Computed values

monoclinic ZrO2, scandium dopant on a zirconium site (ScZr), charge 0, spin 1/2, about C1 symmetry, nucleus: Zr with 7 O at 2.04 to 2.24 Å, 2.17 Å from the atom with the most spin
functional: HSE06
remark: a lower, rearranged state exists; the isotropic part is numerically unsure by about 3 MHz; the isotropic part lacks core polarization
isotropic hyperfine parameter a for zirconium-91: 11.3 MHz